* isolated slab with 6 metal-atom layers built from bulk ferroelectric Pca21 Hf0.5Zr0.5O2 in the (001) orientation, polar axis along c, alternating Hf/Zr layers, uptake of 1 NH3 per 26 Å² on each face, face polarity labels taken from the as-cut slab: r²SCAN+rVV10 (remark: not checked against measurements) energy of the uncleaved crystal above the bulk monoclinic phase (space group P21/c) 39.3 meV per cation
* interstitial H in amorphous In-Ga-Zn-O with an In:Ga:Zn atomic ratio of 10:1:1, 177-atom supercell, sample 5, EF at the CBM, referenced to ½H2: HISS (remark: a learned potential made the glass; the activation energy is too high, to judge by measurements) sum of the lowest formation energy and the long-range migration barrier, charge +1 0.21 eV
* bare Cu(111), reaction HfCp(NMe2)3 → Hf(C5H5)(NMe2)2* + NMe2* (HfCp(NMe2)3 = (cyclopentadienyl)tris(dimethylamido)hafnium) at a full inhibitor layer of CF3COOH (bound by CF3COOH → C2O2F3* + ½ H2; 6.1 per nm²), less one molecule per cell,, 1.48 nm² cell, gas at 10 Pa: transition-state theory on r²SCAN+rVV10 (remark: not checked against measurements; a surface atom is drawn up, over an unknown barrier; from a constrained structure, not a true saddle; the adsorbed precursor is ionized, so this holds only at about one per cell; the inhibitors move aside, over an unknown barrier; the product can fall back, so it assumes a further step that takes 1 s; with estimated vibrations) log10 of the net turnover frequency in s⁻¹ at 150 °C, neglecting competing reactions -15.9, log10 of the net turnover frequency in s⁻¹ at 250 °C, neglecting competing reactions -16.1, log10 of the net turnover frequency in s⁻¹ at 350 °C, neglecting competing reactions -16.3
* non-crystalline InGaZnO4 formed by cooling at 270 kelvin per picosecond, In atom (bonded to 6 O; 3.64 Å from the defect) at an O vacancy holding one H (charge +1; as H on metal; the missing O was bonded to 1 In and 2 Zn; nearest metals Zn at 1.8 Å, In at 2.2 Å, Zn at 2.3 Å, In at 2.8 Å and Ga at 3.1 Å): r2SCAN meta-GGA (remark: not checked against measurements; a learned potential made the glass; includes a lasting rearrangement of the glass; without the cell's charged background, about 0.2 eV higher per unit of positive charge; with the core hole its sign may differ) In 1s binding energy shift in the initial-state approximation, relative to the In mean in the pristine film 0.47 eV, In 1s BE shift (initial state only, same atom, defective minus pristine) 0.26 eV
* a-InGaZnO (In:Ga:Zn = 2:1:2), O atom (bonded to 1 In, 1 Ga and 2 Zn; to 1 In, 1 Ga and 1 Zn without the defect; 3.08 Å from the defect) at an O vacancy holding two H (charge 0; as two H on metals; the missing O was bonded to 2 In, 1 Ga and 1 Zn; nearest metals Zn at 1.9 Å, In at 2.2 Å, Ga at 2.3 Å, In at 2.6 Å and Zn at 3.1 Å): r2SCAN meta-GGA (remark: such values missed their lab check; a learned potential made the glass; includes a lasting rearrangement of the glass) NQCC C_Q for ¹⁷O 3.32 MHz, asymmetry parameter of the nuclear quadrupole interaction 0.56
* a-InGaZnO (In:Ga:Zn = 1:2:1), Zn atom (bonded to 4 O; 3.85 Å from the defect) at an O vacancy (charge 0; the missing O was bonded to 1 In and 2 Ga; nearest metals In at 1.6 Å, Ga at 1.7 Å, Ga at 2.1 Å, Ga at 3.5 Å and Ga at 3.7 Å): r2SCAN meta-GGA (remark: not checked against measurements; a learned potential made the glass; with the core hole its sign may differ) Zn 1s binding energy shift in the initial-state approximation, relative to the Zn mean in the pristine film -0.52 eV, Zn 1s BE shift (initial state only, same atom, defective minus pristine) -0.27 eV
* a-InGaZnO (In:Ga:Zn = 4:2:3), In atom (with a share of the trapped electrons; neighbours O at 2.09, 2.20, 2.20 and 2.33 Å; nearest metal In at 2.75 Å; 2.15 Å from the defect) at an O vacancy holding one H (charge -1; as H on metal; the missing O was bonded to 3 In; nearest metals In at 1.7 Å, In at 2.1 Å, In at 2.3 Å, Ga at 3.0 Å and Zn at 3.1 Å): HSE06 ΔSCF on r²SCAN geometries (remark: not checked against measurements; a learned potential made the glass; it may ionize in a larger cell; metals trap two of the electrons, and in HSE06 such forms are almost never as stable as charge +1; without the cell's charged background, about 0.2 eV higher per unit of positive charge) ΔBE(In 3d) relative to the In mean in the defect-free film -0.42 eV
* substitutional Cu on the Sc sublattice at the Σ3 (112)/[1-10] STGB in L1_2 Al3Sc, replacing Sc at the most open boundary site, coverage of one solute atom per 1.64 nm²: r2SCAN meta-GGA (remark: not checked against measurements; the solute relaxes over 1 Å off that site) segregation energy relative to a substitutional site in bulk Al3Sc (negative = favorable segregation) -1.48 eV
* isolated neutral O–Lu atom pair, minimum-energy electronic state among those found: scalar-relativistic r²SCAN HOMO level at 0.5 Å separation -3.86 eV, HOMO level at 0.6 Å separation -2.92 eV, HOMO level at 0.7 Å separation -3.28 eV, HOMO level at 0.8 Å separation -2.37 eV, HOMO level at 0.9 Å separation -2.98 eV, HOMO level at 1 Å separation -3.21 eV
* Ni substituting for Si at the (110) twin boundary in MnP-type NiSi, 1.47 solute atoms per nm²: r²SCAN + Landauer transport (remark: this method missed its lab check on pure metals' clean boundaries; may not be converged) ΔγGB (specific resistance change from the clean GB) 0.14 fΩ m², area-specific resistance 1.31 fΩ m², ⟨R⟩, average electron reflection probability 44.2 %, G/A (Landauer) 0.3377 ×10¹⁵ S/m²
* Al(CH3) on Ir(211), A = 1.09 nm²: rev-vdW-DF2 work function of the adsorbate-covered surface at 0.9 per nm² 5.41 eV, mean Bader charge per adsorbate at 0.9 per nm² 1.38 e, work function of the adsorbate-covered surface at 2.7 per nm² 5.24 eV, mean Bader charge per adsorbate at 2.7 per nm² 1.38 e, work function of the adsorbate-covered surface at 3.7 per nm² 5.18 eV, mean Bader charge per adsorbate at 3.7 per nm² 1.37 e
* a-InGaZnO (In:Ga:Zn = 1:1:4), O atom (bonded to 1 In and 3 Zn; 3.63 Å from the defect) at an O vacancy holding one H (charge +1; as H on metal; the missing O was bonded to 1 Ga and 3 Zn; nearest metals Ga at 1.7 Å, Zn at 1.9 Å, Zn at 2.5 Å, Zn at 2.6 Å and Zn at 3.2 Å): r2SCAN meta-GGA (remark: such values missed their lab check; a learned potential made the glass; includes a lasting rearrangement of the glass) NQCC C_Q for ¹⁷O -2.39 MHz, asymmetry parameter of the nuclear quadrupole interaction 0.55